First-principles data

Mo (space group Im3̄m, #229), exchange of a solute Ag atom with a neighboring Mo vacancy, 2.73 Å hop along (0.5, 0.5, 0.5) in fractional coordinates / LAK + a wind-force scattering model (remark: the same calculation in r2SCAN missed its lab check; its sign is often wrong in transition metals) / electron-wind coefficient K, the wind's effective charge times the resistivity (negative if pushed along the electron flow) (current along the jump): -64 μΩ cm
Si(100)(2×1) with 0.5 ML OH and 0.5 ML H paired on each dimer, with OH confined to one side of the row, C atom (in C2H4O2; bonded to 3 H and C) of reacted acetic acid (inserted into a surface Si-Si bond), surface coverage 0.85 nm⁻² / HSE06 ΔSCF on r²SCAN+rVV10 geometries (remark: not checked against measurements; other products may be lower) / core-level C 1s binding-energy shift (relative to C bonded to 3 H and C in gaseous AcOH): -2.00 eV
D022 Al₃Hf (space group I4/mmm, #139), tetragonal D0_22-ordered, space group I4/mmm (No. 139) / r²SCAN + Boltzmann transport (remark: this method missed its lab check) / phonon-limited resistivity at 673 K (along a): 22.6 μΩ cm / phonon-limited resistivity at 673 K (along c): 24.6 μΩ cm / phonon-limited resistivity at 673 K (averaged over directions): 23.3 μΩ cm
In-Ga-Zn oxide (amorphous, 5:1:6 metal atomic ratio), O atom (bonded to 1 In and 3 Zn at 1.94 to 2.19 Å), quenched sample no. 2, free of defects / r²SCAN (remark: such values missed their lab check; a learned potential made the glass) / quadrupole coupling C_Q of ¹⁷O: -1.48 MHz / field-gradient asymmetry η: 0.33
a-Ta₂O₅ slab with 4.7 surface OH per nm², reaction O-H* + Hf(NO3)4 → O-Hf(NO3)3* + HNO3, 1.27 nm² periodic slab model / ωB97M-V//r²SCAN+rVV10 (remark: not checked against measurements; one patch of a glass that a learned potential made; the slab has a lower form) / reaction energy (from the separated reactants to the adsorbed products): -1.24 eV / reaction energy (from the separated reactants to the separated products): -0.89 eV / desorption energy of the gaseous product: 0.35 eV
hydrogenated amorphous silicon nitride (SiN:H) with 20% H (modelled as Si44N62H26), one Kr atom, at one cell's lowest site, centred 0.73 Å from the nearest atom of the undisturbed glass, closest contact Kr to H 2.29 Å / PBE0-D3(BJ) on r²SCAN+rVV10 geometries (remark: not checked against measurements; the glass is a bond-switching model) / solution energy (from the free gas, negative if bound): 0.38 eV
a-TiO₂ slab with 4.1 surface OH per nm², reaction [C2H5O]* + HfCl4 → Cl* + [C2H5O]HfCl3 at a full inhibitor layer of ethanol (bound by EtOH + OH* → C2H5O* + H2O; 4.1 per nm²), less one molecule per cell,, 1.46 nm² periodic slab model / HSE06-D3(BJ)//r²SCAN+rVV10 (remark: not checked against measurements; one patch of a glass that a learned potential made) / reaction energy (from the separated reactants to the separated products): -0.12 eV
oxygen-vacancy–sulfur complex near the amorphous SiO₂/amorphous InGaZnO₄ interface (model no. 2), a-InGaZnO₄ side of interface 1, d = 3.2 Å / HISS (remark: one site in one model; a nearby site is lower; a lower state of another sort isn't counted; a lower structure may be missing; not checked against measurements) / binding energy (positive if bound) relative to a free S atom (Fermi level at the VBM of amorphous InGaZnO4): -0.49 eV / binding energy (positive if bound) relative to a free S atom (Fermi level at mid-gap of amorphous InGaZnO4): 3.06 eV
wurtzite-structure GaN with 4.17% of its cation sites occupied by Yb, σ = 0, monodomain, single SQS configuration, Ga₄₆Yb₂N₄₈ / GGA-PBEsol (remark: not checked against measurements) / elastic constant C11: 326 GPa / elastic constant C12: 127 GPa / elastic constant C13: 99 GPa / elastic constant C33: 351 GPa / elastic constant C44: 86 GPa
TiSi₂ (space group Fddd, #70), Clᵢ, Cl pushes one Si aside and takes its lattice position, HCl/H₂ atmosphere at 1 bar of each gas, barring compound formation / r²SCAN (remark: not checked against measurements) / log10 of the solubility in Cl atoms per host atom (100 °C): -64.0 / log10 of the solubility in Cl atoms per host atom (400 °C): -37.7 / log10 of the solubility in Cl atoms per host atom (800 °C): -25.4
gas-phase reaction Zr(NHEt)(NMe2)3 → Zr(NH2)(NMe2)3 + C2H4 / transition-state theory on CCSD(T)//PBE0-D3(BJ) (remark: not checked against measurements) / log10 of the high-pressure rate constant in s⁻¹ (200 °C): -16.9 / log10 of the high-pressure rate constant in s⁻¹ (300 °C): -11.6 / log10 of the high-pressure rate constant in s⁻¹ (400 °C): -7.9
2H-WSe₂, Mn_W / HSE / distance from the Mn atom to its nearest neighbour, Se (charge +1): 2.46 Å / displacement of the Mn atom from the lattice site (charge +1): 0.01 Å / distance from the Mn atom to its nearest neighbour, Se (charge 0): 2.46 Å / displacement of the Mn atom from the lattice site (charge 0): 0.08 Å / distance from the Mn atom to its nearest neighbour, Se (charge -1): 2.44 Å / displacement of the Mn atom from the lattice site (charge -1): 0.11 Å
one Ne atom on free-standing monolayer h-BN with a ten-atom hole (two fused rings) whose 8 rim atoms each carry one H, the relaxed defect's two sides differ, and one is called the upper / rev-vdW-DF2 on r²SCAN+rVV10 geometries (remark: r2SCAN+rVV10 missed its lab check on the few such cases measured; partly strain, at r2SCAN+rVV10's lattice constant) / energy relative to the free gas (at the transition state for passing through): 0.047 eV / barrier to pass through the sheet from its physisorption well on the upper side: 0.087 eV
e + IrH₂Cl₂ → Cl + IrH₂Cl+ + 2e (dissociative ionization, gas phase) / ωB97M-V//ωB97X-D3(BJ) (remark: not checked against measurements) / thermochemical threshold energy at 0 K: 12.49 eV
gas-phase dissociative electron attachment e⁻ + TiCl(OMe)3 → TiCl(OMe)2⁻ + OCH3 / r²SCAN-D4//ωB97X-D3(BJ) (remark: not checked against measurements; a ground state's spin is unsure) / thermochemical threshold energy at 0 K: 3.64 eV
rutile TiO2 with 2 Ga for Ti and 1 O vacancy in 8 formula units, lowest arrangement found, (001) film at +2% biaxial strain, space group P1 / DFT-LDA (remark: not checked against measurements) / strain energy relative to the stress-free cell: 23.3 meV per formula unit / mean in-plane stress (positive if tensile): 5.8 GPa
oxygen interstitial (O_i) in amorphous Ga-Zn oxide with Ga:Zn = 2:1, site where it relaxes to a peroxide ion in the 0 charge state, with one O coordinated to Ga at 2.04 and 2.21 Å and the other to Zn at 1.94 Å and Ga at 2.03 Å / HISS (remark: a learned potential made the glass; not checked against measurements, and a related check on crystals missed; one site in one model) / transition level below conduction band (0/-2): 2.16 eV / transition level above valence band (0/-2): 2.11 eV
the asymmetric 48.6° grain boundary (2 -5 0)/(-14 -1 8) (Σ87) in fcc Ir / r²SCAN (remark: not checked against measurements) / grain boundary energy: 2 J/m²
the reaction CCCCC* → CCC* + C2* on Si-terminated TaSi2(10-12) / rev-vdW-DF2 (remark: the surface itself rearranges) / C-C distance in the transition state (breaking bond): 1.89 Å / magnitude of the transition state's imaginary frequency (rigid slab): 331 cm-1 / net Bader charge on the adsorbate in the transition state: -4.48 e / zero-point correction to the forward barrier: -0.05 eV
wurtzite-structure GaN with 16.7% of its cation sites occupied by Sc, (0001) film, εxx = εyy = +2%, single SQS cell (Ga₄₀Sc₈N₄₈) / r²SCAN+rVV10 / mean Born effective charge of Ga (perpendicular to c): 2.70 e / mean Born effective charge of Ga (along c): 2.80 e / mean Born effective charge of Sc (perpendicular to c): 2.97 e / mean Born effective charge of Sc (along c): 3.38 e / mean Born effective charge of N (perpendicular to c): -2.74 e / mean Born effective charge of N (along c): -2.89 e
aqueous half-reaction [RuOF4(H2O)] + 2 e⁻ ⇌ [RuF4(OH)2]²⁻ / ωB97M-V/SMD//B3LYP-D4 with no outer waters and a literature proton hydration energy (remark: this method missed its lab check; the method's mean absolute error on like measurements is 0.49 V) / standard reduction potential vs SHE: 2.00 V
F + S system (two neutral atoms in free space), lowest-lying state found, central collision (b = 0), energy in the centre-of-mass frame / scalar-relativistic ωB97M-V (remark: not checked against measurements) / distance of closest approach (at 1000 eV): 0.3431 Å / distance of closest approach (at 3000 eV): 0.2103 Å
V_O near the a-Al₂O₃/β-Ga₂O₃(2̄01) interface, 6.0 Å into the β-Ga2O3 from interface 2, at a site bonded to 4 Ga / HISS (remark: one site in one model; the same calculation in HSE06 missed its lab check) / effective correlation energy U (charge +1): -1.38 eV
gaseous AlHCl2, at 10 Pa with 100 Pa N₂ as the bath gas / unimolecular rate theory on CCSD(T)//PBE0-D3(BJ) (remark: the same calculation in ωB97M-V missed its lab check on main-group rates) / log10 of the total one-step unimolecular decomposition rate in s⁻¹ (100 °C): -28.4 / log10 of the total one-step unimolecular decomposition rate in s⁻¹ (200 °C): -20.0 / log10 of the total one-step unimolecular decomposition rate in s⁻¹ (300 °C): -14.5 / log10 of the total one-step unimolecular decomposition rate in s⁻¹ (400 °C): -10.7
aqueous-phase Ge–H bond breaking by F⁻ attack on a GeH(GeH₃)₂–H cluster representing germanium, microsolvated by 3 additional H2O, c(etchant) = 1 mol/L, direct path without an adduct / r²SCAN-D4/SMD//B3LYP-D4 (remark: this method missed its lab check) / Gibbs energy of the reactant complex relative to the separated reactants (25 °C): 32.9 kJ/mol / Gibbs energy of the transition state relative to the separated reactants (Ge-F forms, Ge-H breaks and H transfer, 25 °C): 156.0 kJ/mol / Gibbs energy of the product complex relative to the separated reactants (25 °C): 53.9 kJ/mol
Ga-Zn-O in the amorphous phase (Ga:Zn at. ratio 1:2), O atom (bonded to 1 Ga and 3 Zn; 2.76 Å from the defect) at interstitial H (charge -1; as a hydroxyl; nearest metals Ga at 2.3 Å, Zn at 2.4 Å, Ga at 2.7 Å, Ga at 2.8 Å and Zn at 2.9 Å) / HSE06 on r²SCAN geometries (remark: such values missed their lab check; a learned potential made the glass; metals trap two of the electrons, and in HSE06 such forms are almost never as stable as charge +1) / quadrupole coupling C_Q of ¹⁷O: 2.07 MHz
reaction in which HF cleaves the Zr–N bond of ZrF₃-NHZr(OH)₃, a model fragment of an oxidised zirconium nitride surface, in an aqueous medium, microsolvated by 3 extra waters, 1 mol/L etchant, metal binds the entering ligand first / ωB97M-V/SMD//B3LYP-D4 (remark: this method missed its lab check; includes the metal's uptake of water; the metal may hold too few waters; forms with a further bridge, which can be much lower, were left out) / electronic energy of the reactant complex relative to the separated reactants: -234.3 kJ/mol / electronic energy of the first transition state relative to the separated reactants (Zr-F forms): -212.8 kJ/mol / electronic energy of the intermediate relative to the separated reactants (with the bond whole and a new group other than water on the metal): -292.0 kJ/mol / electronic energy of the second transition state relative to the separated reactants (Zr-N breaks): -227.4 kJ/mol / electronic energy of the product complex relative to the separated reactants: -323.6 kJ/mol
amorphous In-Ga-Zn oxide (In:Ga:Zn = 5:1:3), O atom (neighbours Zn at 1.88 Å (which has 4 O), Ga at 1.90 Å (4 O), Zn at 1.96 Å (4 O), Zn at 2.04 Å (4 O)), defect-free, quenched sample 2, 1 eV broadening, energy scale calibrated to ZnO's measured peak / r²SCAN with a full core hole (remark: not checked against measurements; a learned potential made the glass) / peak cross-section of the O K-edge absorption (1st of 3 peaks): 1.35 Mb / peak cross-section of the O K-edge absorption (2nd of 3 peaks): 0.48 Mb / peak cross-section of the O K-edge absorption (3rd of 3 peaks): 0.40 Mb
W in place of one Co atom 4.3 Å below the Co/Si-terminated CoSi(100) surface / rev-vdW-DF2 (remark: this method missed its lab check on pure metals; the clean slab may be magnetic) / substitution energy (W taken from solid W, Co returned to ferromagnetic solid Co): 2.44 eV
Sn-doped polar orthorhombic (Pca2_1) Hf₀.₅Zr₀.₅O₂ with Sn on 6.25% of the cation sites and uncompensated vacancies on 1.56% of the O sites, fully relaxed at zero stress, one Hf₁₅Zr₁₅Sn₂O₆₃ special quasirandom structure, uniform switching path that exchanges the polar and spacer layers / r²SCAN (remark: not checked against measurements; another path to the same state is lower) / switching barrier: 58.2 meV per formula unit
a single Cu adatom on Ru(0001) with Pb in a quarter of its top layer / RPBE (remark: not checked against measurements; the added element's arrangement is assumed) / hopping diffusion barrier in the easiest direction: 0.527 eV / barrier for exchange with a surface atom: 0.961 eV
gas-phase ion-pair formation e⁻ + BH(NMe2)2 → BH(NMe2)⁺ + NMe2⁻ + e⁻ / B2GP-PLYP-D3(BJ)//ωB97X-D3(BJ) (remark: not checked against measurements) / thermochemical threshold energy at 0 K: 10.60 eV